Calculated properties

We ran DFT-LDA on a 2D sheet of TaSe2 (tantalum diselenide) and found that its density of electronic states g(E) within roughly 0.2 eV on either side of the Fermi level is 0.815 states/eV per atom.
We ran DFT (PBEsol) on orthorhombic ZrHfGe2 (space group Pmmm) and found that its density of electronic states g(E) within roughly 0.4 eV on either side of the Fermi level is 0.449 states/eV per atom.
When V4Ga2PN (space group P-3m1) (1 + 1 superlattice) is calculated with DFT (PBEsol) (remark: doubtful: it includes the strain energy of another functional's geometry), the ΔEf is -0.58 eV atom⁻¹.
We ran HSE03 on a sheet of PbI2 (two layers, turned 180°, I over a deeper I) and found that its conduction band minimum below the vacuum level is 3.67 eV.
When a sheet of Bi2SeTe2 (two layers, parallel, Te over Te) is calculated with DFT (PBE) (remark: doubtful), the conduction band minimum below the vacuum level is 5.14 eV.
When monoclinic CoNi3Al4Si4 (space group P21/m) (4 + 4 superlattice) is calculated with DFT-LDA, the mass density is 4.677 g/cm^3, the ⟨dNN⟩ is 2.309 angstrom, the lattice parameter a is 6.652 angstrom, the lattice parameter b is 3.838 angstrom, the c is 12.85 angstrom and the interaxial angle β in the conventional cell is 99.77 deg.
We ran revPBE+D3(BJ) on a 2D sheet of SnSeTe (two layers, turned 180°, Te over Se) (remark: doubtful) and found that its workfunction is 5.16 eV.
We ran r2SCAN meta-GGA on HfTiSi2 (space group P21/m) and found that its average nearest-neighbor distance around Hf (CN = 7) is 2.706 angstrom.